compound & symmetry & system & method & remark & result \\
\hline
monoclinic La2ScAlO6 & P21/c, no. 14 & substitutional Ca impurity at the Sc site (Ca_Sc), 1 in 4 & GGA-PBEsol & - & ΔE_sub 4.68 eV \\
rhombohedral SrPt3 & R-3m, no. 166 & neutral Pt vacancy (V_Pt) (site 2 of 3), 36-atom cell, Sr-rich & HSE & doubtful: it includes the strain energy of another functional's geometry & formation enthalpy -0.28 eV \\
orthorhombic ordered Bi2Te0.5S2.5 & Pmn21, no. 31 & - & rev-vdW-DF2 & - & calculated E_g 1.06 eV \\
trigonal Ba2NH (barium nitride hydride) & P-3m1, no. 164 & - & r²SCAN & - & ΔE_f -0.71 eV per atom \\
cubic NbCo4Au & F-43m, no. 216 & neutral Au antisite on the Nb site (Au_Nb), 24-atom cell & r²SCAN & - & mean outward displacement of first-shell atoms from the defect site 0.013 Å; maximum atomic displacement in the host lattice 0.058 Å \\
rhombohedral Mg4Ag3Sn & R-3m, no. 166 & - & GGA-PBEsol & - & density of states within about 0.2 eV of the Fermi energy 0.286 states/eV per atom \\
CdInPSe & - & (11-20) thin film, about 8 Å thick (on the ordered crystal's own axes), with As for the outermost P & HSE & - & ionization potential 5.80 eV \\
Nb2W2S5Se3 & Pm & As substituting for S (site 2 of 5), 1 in 10 & GFN1-xTB (tight binding) & - & density of states within about 0.4 eV of the Fermi energy 0.825 states/eV per atom \\
orthorhombic Ca3ZnCd3 & Imm2, no. 44 & - & r²SCAN & - & mean Cd–neighbor distance (2 nearest neighbors) 2.835 Å \\
cubic Cu3AsSe4 & P-43m, no. 215 & substitutional Si impurity at the As site (Si_As), 1 in 8 & GGA-PBEsol & - & density of states within about 0.4 eV of the Fermi energy 0.452 states/eV per atom \\
monoclinic TaRuSi & P21/m, no. 11 & - & GGA-PBEsol & - & density of states within about 0.4 eV of the Fermi energy 0.627 states/eV per atom \\
hexagonal Os2B3 & P63/mmc, no. 194 & - & BEEF-vdW & - & average volume per atom 9.7 Å^3/atom \\
orthorhombic TaNb2WSe8 & Imm2, no. 44 & neutral Se vacancy (V_Se) (site 2 of 4), 24-atom cell & HSE06+D3(BJ) & doubtful: the cell's symmetry or starting geometry may have kept it from a lower structure & density of states within about 0.4 eV of the Fermi energy 0.305 states/eV per atom \\
rhombohedral ordered Hg0.25Zn0.75Se0.5Te0.5 & R3m, no. 160 & substitutional Fe impurity at the Zn site (Fe_Zn) (site 2 of 3), 1 in 12 & r2SCAN+rVV10 & doubtful: the run may have ended in a false, metastable or unconverged electronic or spin state & total magnetic moment per cell 3.993 μ_B \\
MoPt3Ni3 & P63/m & (0001) surface, 10.7 Å film & HSE12s & - & electron work function 5.20 eV \\
AgCu7 & - & (100) thin film, about 7 Å thick, with Ni for the outermost Ag & GGA-PBEsol & - & average nearest-neighbor distance 2.461 Å; distance between the outermost atomic planes 5.659 Å; nearest-neighbour distance from a substitution site to the rest of the slab 2.421 Å \\
orthorhombic W2TiVO8 & Imm2, no. 44 & (100) facet, 10.1 Å film & GGA-PBEsol & - & electron work function 4.33 eV \\
Ca5PdAg4 & P4/mmm & (101) surface, 14.1 Å film & HSE & - & density of states within about 0.2 eV of the Fermi energy 0.449 states/eV per atom \\
tetragonal Hf2Zr2O & P4/mmm, no. 123 & - & GGA-PBEsol & - & density of states within about 0.4 eV of the Fermi energy 0.795 states/eV per atom \\
Zr5Pb3Sb & P63/mcm & Mg substituting for Pb, 1 in 12 & PET-OMat-S (machine-learned potential) & - & ΔE_sub 1.14 eV \\
rhombohedral Nb3W4 & R-3m, no. 166 & neutral Nb antisite on the W site (Nb_W) (next to 4 Nb and 4 W), 28-atom cell & GGA-PBEsol & - & density of states within about 0.4 eV of the Fermi energy 0.602 states/eV per atom \\
monoclinic PbSnSSe & P21/m, no. 11 & - & GGA-PBEsol & without LO-TO splitting & highest optical phonon frequency at Γ 186 1/cm \\
cubic ScCoNiGa & F-43m, no. 216 & neutral Sc antisite on the Ga site (Sc_Ga), 32-atom cell & r²SCAN & - & mean outward displacement of first-shell atoms from the defect site 0.018 Å; maximum atomic displacement in the host lattice 0.054 Å \\
BaAg2GeSeS3 & Cm & - & r²SCAN & - & ΔE_f -0.91 eV per atom \\
cubic SrLaCoH6 & F-43m, no. 216 & (110) facet, 10.3 Å film & HISS & - & net magnetic moment μ 0.22 μB/atom \\
monoclinic CoAu3Cu2Sn6 & C2/m, no. 12 & (100) facet, 6.5 Å film & HSE & doubtful: it includes the strain energy of another functional's geometry & E_surf 0.87 J m⁻² \\
monoclinic RuSbAs & P21/c, no. 14 & (100) facet, 10.8 Å film & HISS+SOC & - & electron work function 4.58 eV \\
trigonal ordered Hf0.5Ti1.5AlC & P3m1, no. 156 & - & r²SCAN & - & a-axis length 3.113 Å; c 13.88 Å \\
monoclinic Rb2SiS3 & C2/m, no. 12 & substitutional Sr impurity at the Rb site (Sr_Rb) (5-fold site), 1 in 12 & r²SCAN & - & a-axis length 13.12 Å; b 6.825 Å; c 9.475 Å; average bond length at the dopant site (5 nearest neighbors) 3.168 Å; ΔV/V (per-atom volumes) -2.486 % \\
orthorhombic Zr6NO2 & Pnnm, no. 58 & (001) facet, 14.6 Å film & r²SCAN & - & average nearest-neighbor distance 2.227 Å; film thickness (nucleus to nucleus) 12.94 Å; shortest nearest-neighbor distance 2.118 Å \\
Al8Sb3P5 & C2 & - & mBEEF & doubtful: it includes the strain energy of another functional's geometry & ΔE_f -0.45 eV per atom \\
rhombohedral KTiS2 & R3m, no. 160 & (11-20) facet, 5.3 Å film & r²SCAN & - & density of states within about 0.2 eV of the Fermi energy 0.284 states/eV per atom \\